We ran PET-OMat-S (machine-learned potential) on B2 Ga3 Sb5 (R3m) and found that its atomic volume is 25.0 Å^3/atom.

We ran r2SCAN+SOC on MgLaAuGe2 (I-4m2) and found that its atomic volume is 21.1 Å^3/atom.

When InAlPAs (Pmm2) (+1.5% uniaxial strain along [001]) is calculated with rMS-RPBEl, the atomic volume is 24.8 Å^3/atom.

When Au1 P1 Se2 (P1) is calculated with r2SCAN+D3(BJ), the atomic volume is 23.7 Å^3/atom.

We ran SevenNet-0 (machine-learned potential) on the rubidium cesium niobium oxide RbCs2NbO4 (I-42m) and found that its atomic volume is 27.6 Å^3/atom.

When Sr6AlFeO2 (Fm-3m) (-0.5% uniaxial strain along [111]) is calculated with DFT (PBEsol), the atomic volume is 26.1 Å^3/atom.

We ran r2SCAN+SOC on PtCuAl intermetallic (P-3m1) and found that its atomic volume is 13.6 Å^3/atom.

We ran DFT-LDA on Al3 In3 N1 P5 (P3m1) (+1% uniaxial strain along [1-100]) and found that its atomic volume is 20.8 Å^3/atom.

When Ru2Ga3 intermetallic (I4/mmm) (-0.75% uniaxial strain along [100]) is calculated with DFT (PBEsol), the atomic volume is 13.6 Å^3/atom.

We ran DFT (PBEsol) on LiHfIrSn intermetallic (F-43m) and found that its atomic volume is 16.3 Å^3/atom.

We ran DFT (PBEsol) on the iridium aluminum germanide Ir2Al2Ge (P-3m1) and found that its atomic volume is 15.5 Å^3/atom.

We ran DFT (PBEsol) on B1 Cl2 O3 Rb1 Zn2 (R32) and found that its atomic volume is 21.4 Å^3/atom.

When the strontium platinum hydride SrPtH4 (Immm) is calculated with DFT (PBEsol), the atomic volume is 11.8 Å^3/atom.

We ran r2SCAN meta-GGA on FeCu2Sn4 (I4/mmm) and found that its atomic volume is 18.7 Å^3/atom.

When RuAl2 (Fddd) is calculated with rev-vdW-DF2, the atomic volume is 14.0 Å^3/atom.

We ran DFT-LDA on the magnesium cadmium zinc oxide MgCd2Zn2O5 (R3m) (+2% biaxial strain in the (10-10) plane) and found that its atomic volume is 13.3 Å^3/atom.